Computed values

As on N's site in wurtzite GaN in P63mc (charge +1, spin 1/2, about C1 symmetry, nucleus: Ga with 3 N at 1.90 to 1.91 Å and 1 As at 2.36 Å, 2.36 Å from the atom with the most spin) was studied in DD-PBE0 on HSE06 geometries (remark: the isotropic part lacks core polarization), where its isotropic hyperfine parameter a(⁶⁹Ga) equals -97.0 MHz and its ⁶⁹Ga anisotropic hyperfine parameter b (A∥ = a + 2b) equals 33.3 MHz.